First-principles data

With SOGGA, we obtain for AsBO3Sr3 [P63/mmc, no. 194] (remark: doubtful) a hole effective mass (harmonic mean over directions) of 1.089 mₑ.
With BEEF-vdW, we obtain for ordered Mg0.25Cd0.5Zn0.25Te [R3m, no. 160] a hole effective mass (harmonic mean over directions) of 0.203 mₑ.
Calculations on PRuTa [F-43m, no. 216] with SCAN+rVV10 yield a hole effective mass (harmonic mean over directions) of 0.601 mₑ.
With rVV10, we obtain for CHgNP [P21/m, no. 11] a hole effective mass (harmonic mean over directions) of 1.071 mₑ, an arithmetic mean of the Voigt and Reuss shear moduli of 7.15 GPa, a Hill-averaged Young's modulus of 19.12 GPa, a max. Γ phonon freq. (computed cell) of 2071 cm-1, a Voigt-Reuss-Hill Poisson ratio ν_VRH of 0.336 and a polycrystalline longitudinal elastic wave velocity vl of 2.380 km/s.
Calculations on BeZnCd2S2Se2 [Pm] with r2SCAN yield a hole effective mass (harmonic mean over directions) of 0.423 mₑ, a max. Γ phonon freq. (computed cell) of 538.4 cm-1 and an enthalpy of mixing ΔH_mix from the Pmc21 end members BeCdSSe and ZnCdSSe of 8.241 meV atom⁻¹.
With PBEsol, we obtain for AuClCs2 [R-3m, no. 166] (remark: doubtful) a hole effective mass (harmonic mean over directions) of 2.305 mₑ.
Calculations on BrClF4K6 [C2/m, no. 12] with mTASK (remark: doubtful) yield a hole effective mass (harmonic mean over directions) of 2.570 mₑ.
Calculations on LaInSe2 [Pmn21] with r2SCAN yield a hole effective mass (harmonic mean over directions) of 0.320 mₑ.
Calculations on Al8NP7 [P-4m2, no. 115] with r²SCAN+D4 yield a hole effective mass (harmonic mean over directions) of 0.497 mₑ.
Calculations on TiSiO4 [Pnc2] with PBEsol+U yield a hole effective mass (harmonic mean over directions) of 1.426 mₑ.
Calculations on N2OTi2 [I4/mmm, no. 139] with PBEsol (remark: doubtful) yield a hole effective mass (harmonic mean over directions) of 0.511 mₑ.
Calculations on BIn2N2P [Imm2, no. 44] with MVS yield a hole effective mass (harmonic mean over directions) of 0.211 mₑ.
Calculations on AlLiPdZr [F-43m, no. 216] with WC yield a hole effective mass (harmonic mean over directions) of 0.883 mₑ.
With PBEsol, we obtain for Li5AuO2Te [P4/mmm] (remark: doubtful) a hole effective mass (harmonic mean over directions) of 0.413 mₑ.
With HSE06, we obtain for BrCl3ORbV [P1, no. 1] (remark: doubtful) a hole effective mass (harmonic mean over directions) of 2.492 mₑ.
Calculations on Sn3GeSi6 [R3m] with MS0 yield a hole effective mass (harmonic mean over directions) of 0.169 mₑ.